Simulation summary

[r2SCAN with spin-orbit coupling, self-consistent] tetragonal Fe6CoSi [P4/mmm]: MAE per unit volume K in r2SCAN with self-consistent spin-orbit coupling = 0.29 MJ/m³, MAE per magnetic atom (r2SCAN, self-consistent) = 0.024 meV
[r2SCAN with spin-orbit coupling, self-consistent] rhombohedral FeF3 [R-3c]: MAE per unit volume K in r2SCAN with self-consistent spin-orbit coupling = -0.03 MJ/m³, MAE per magnetic atom (r2SCAN, self-consistent) = -0.009 meV
[r2SCAN with spin-orbit coupling, self-consistent] NiAs-type FeSb [P63/mmc]: MAE per unit volume K in r2SCAN with self-consistent spin-orbit coupling = 2.06 MJ/m³, MAE per magnetic atom (r2SCAN, self-consistent) = 0.475 meV